First-principles data

## Eu2GeI6 (P-31m)
HSE06 results
theoretical layer band gap: 3.29 eV